Compound & Case & Functional & Remark & Segregation energy from the ninth atomic layer to the top atomic layer (a covered site) (negative if favourable) [eV] & Segregation energy from the ninth atomic layer to the top atomic layer (a threefold site next to one anion) (negative if favourable) [eV] & Segregation energy from the ninth atomic layer to the third atomic layer (negative if favourable) [eV] & Segregation energy from the ninth atomic layer to the fifth atomic layer (negative if favourable) [eV] & Segregation energy from the ninth atomic layer to the seventh atomic layer (negative if favourable) [eV] \\
\hline
H-covered GaP(001)-2×2 & neutral Si atom on P's site, one H on each dimer, 1.18 nm² cell & r2SCAN+rVV10 & this method missed its lab check & -0.98 & -0.70 & -0.53 & -0.01 & -0.07 \\